With r2SCAN+rVV10, we obtain for the Ti2C(110)/TiS3(001) interface (remark: this method failed a lab check: work of separation) a work of separation of 5.00 J/m². Calculations on Al3Sc(111) deposited on YOF(0001) with r2SCAN+rVV10 yield a spacing of 2.22 Å. Calculations on the crystalline TaWN2/ZrO2 interface, interfacial oxygen 4.5 nm⁻² with r2SCAN with HSE06 band edges (remark: a learned potential made the glass; doubtful) yield a hole barrier of 3.63 eV. Calculations on the In0.25Ga0.75P0.9375Sb0.0625/Ge interface (substrate: GaAs(110)) with HSE06+SOC (remark: this method failed a lab check: barrier for electrons) yield an electron barrier from the first layer into the second of -0.249 eV.